{"compound": "MgGeN2", "space_group": "R3m, #160", "method": "DFT (PBEsol)", "remark": "without LO-TO splitting", "maximum zone-center phonon frequency (no LO-TO splitting) [cm-1]": 820}
{"compound": "Ta2NbC3", "space_group": "P-3m1", "method": "PET-OMAD-S (machine-learned potential)", "remark": "without LO-TO splitting", "maximum zone-center phonon frequency (no LO-TO splitting) [cm-1]": 682}